Computed values

| formula | space group | system | functional | remark | substitution energy E_sub [eV] |
|---|---|---|---|---|---|
| Cr3Si-type Mo3Al | - | substitutional lithium impurity at the molybdenum site (Li(Mo)), 1 out of 24 | HSE06 | - | 2.27 |
| ordered In0.25Ga0.75Se | Pmm2 | substitutional iodine impurity at the selenium site (I(Se)) (site 2 of 4), 1 out of 16 | r2SCAN+rVV10 | doubtful: it includes the strain energy of another functional's geometry | 1.46 |
| Mg3Nb6O11 | P-3m1 | Sr substituting for Mg (4-fold site), 1 in 6 | PET-MAD-S 1.6 (machine-learned potential) | - | 0.21 |
| γ-WO3 | - | substitutional lutetium impurity at the tungsten site (Lu(W)) (site 2 of 2), 1 out of 8 | vdW-DF2 | doubtful: it includes the strain energy of another functional's geometry | 3.45 |